Calculations on GdYbLi2F8 (I-4) with hybrid DFT (HSE06) (remark: 4f moments left out) yield a maximum site-projected spin moment of 6.843 Bohr magnetons.

Calculations on PuCs2O2Br4 (C2/m) with hybrid DFT (HSE06) yield a maximum site-projected spin moment of 2.332 Bohr magnetons.

With DFT (r2SCAN), we obtain for CrFrS2 (R-3m) (spins up-up-down-down) a maximum site-projected spin moment of 2.825 Bohr magnetons and a magnetic energy difference ΔE vs. the FM-start calculation of 56.91 meV per Cr atom.

With rev-vdW-DF2, we obtain for Fe2BaP4O14 (C2/c) (remark: not the ground state) a maximum site-projected spin moment of 4.084 Bohr magnetons.

With PBEsol+SOC, we obtain for MnMgBr6 (P312) a maximum site-projected spin moment of 2.873 Bohr magnetons and a largest single-atom μ_orb (magnitude) of 0.047 Bohr magnetons.

Calculations on K2MnI6 (Fm-3m) with DFT (r2SCAN) yield a maximum site-projected spin moment of 3.741 Bohr magnetons.

With mBEEF, we obtain for PtCo2 (Cmcm) (spins parallel) a maximum site-projected spin moment of 2.008 Bohr magnetons.

Calculations on Mo3VSSe7 (P3m1) with DFT (r2SCAN) yield a maximum site-projected spin moment of 1.167 Bohr magnetons.

Calculations on cubic barium plutonate with OFR2 yield a maximum site-projected spin moment of 4.056 Bohr magnetons.

Calculations on InMoMg2O6 (R3) (+2% biaxial strain in the (0001) plane, other dimensions held) with DFT (LDA) yield a maximum site-projected spin moment of 0.683 Bohr magnetons.

Calculations on Ti2MnPd2CoAl2 (P-4m2) with hybrid DFT (HSE06) (remark: doubtful) yield a maximum site-projected spin moment of 1.818 Bohr magnetons.

Calculations on Cr2Br7Cl (Cm) with DFT-PBEsol yield a maximum site-projected spin moment of 3.109 Bohr magnetons.

With r2SCAN+D3(BJ)-ATM, we obtain for Cu2AgScF8 (I-4) (+3.6% biaxial strain in the (001) plane, other dimensions held) a maximum site-projected spin moment of 0.777 Bohr magnetons, a strain-induced change in total energy of 24.52 meV atom⁻¹ and a mean in-plane stress σ∥ (positive = tensile) of 8.290 GPa.

Calculations on dipotassium manganese tetrafluoride (I4/mmm) with r2SCAN0 yield a maximum site-projected spin moment of 4.660 Bohr magnetons. Experiment gives K2MnF4 (I4/mmm) an ordered moment of 4.54 μB (K2NiF4 type, single crystal, for Mn, 4.2 K, neutron scattering).

With PBEsol+U, we obtain for an isolated sheet of americium(III) oxybromide a maximum site-projected spin moment of 5.354 Bohr magnetons.

With DFT-PBEsol, we obtain for RhBaSbO6 (P-31c) (on the lattice of BaRhBiO6) a maximum site-projected spin moment of 1.013 Bohr magnetons.